DFT results

| Formula | Theory | Remark | r(C–Si) within the adsorbate [angstrom] | r(Si–Cl) within the adsorbate [angstrom] | r(C–H) within the adsorbate [angstrom] |
|---|---|---|---|---|---|
| cyclo[C(CH3)(SiCl)CHCHCHCH] adsorbed on Sc/Si-terminated ScSi(010) (axes c < a < b) | rev-vdW-DF2 | some starts fell apart, so it may be short-lived | 1.97 | 2.29 | 1.16 |